First-principles data

At the r2SCAN+rVV10 level, the (111) surface of Ru [Fm-3m] (6.5 Å film) shows an electronic density of states near the Fermi level (within about 0.2 eV) of 0.903 states/eV per atom. According to rev-vdW-DF2, TiCuAl2 [P4/mmm] has an electronic density of states near the Fermi level (within about 0.2 eV) of 0.538 states/eV per atom and a mean carrier speed at the Fermi energy of 3.823 10⁵ m/s. At the GGA-PBE level, the (100) Ni2Cu5 surface [C2/m] (8.2 Å thick film) shows an electronic density of states near the Fermi level (within about 0.2 eV) of 0.659 states/eV per atom. According to GGA-PBEsol, the (111) surface of Be3Mn [Pm-3m] (5.6 Å film) has an electronic density of states near the Fermi level (within about 0.2 eV) of 0.670 states/eV per atom, a spin polarisation near the Fermi level of -39.19 % and a largest local spin magnetic moment μ_spin of 1.082 μB. At the GGA-PBEsol level, the (111) beta-cobalt surface (6.0 Å thick film) shows an electronic density of states near the Fermi level (within about 0.2 eV) of 1.219 states/eV per atom, a spin polarisation near the Fermi level of -76.96 % and a largest local spin magnetic moment μ_spin of 1.819 μB. According to GGA-PBE, the (100) surface of Si2CGe [Pmn21] (5.0 Å film) has an electronic density of states near the Fermi level (within about 0.2 eV) of 0.452 states/eV per atom. At the r²SCAN level, the (0001) surface of TaCo3 [R-3m] (4.1 Å film) shows an electronic density of states near the Fermi level (within about 0.2 eV) of 0.695 states/eV per atom, a spin polarisation near the Fermi level of -64.32 % and a largest local spin magnetic moment μ_spin of 1.234 μB. At the GGA-PBEsol level, the (110) α-calcium surface (11.7 Å thick film) shows an electronic density of states near the Fermi level (within about 0.2 eV) of 1.475 states/eV per atom.